DFT results

BaIn2La in No. 123 by r²SCAN → electric field gradient Vzz at Ba -4.03 ×10²¹ V/m², electric field gradient asymmetry η at the barium nucleus 0.00, modulus of the barium nuclear quadrupole coupling e²Qq/h 23.0 MHz, position of the highest-frequency peak in the barium NQR spectrum 11.5 MHz, electric field gradient Vzz at La 9.72 ×10²¹ V/m², electric field gradient asymmetry η at the lanthanum nucleus 0.00
SbSr2 in No. 139 by r2SCAN+rVV10 → electric field gradient Vzz at Sb -3.47 ×10²¹ V/m², electric field gradient asymmetry η at the antimony nucleus 0.00, modulus of the antimony nuclear quadrupole coupling e²Qq/h 45.6 MHz, position of the highest-frequency peak in the antimony NQR spectrum 13.7 MHz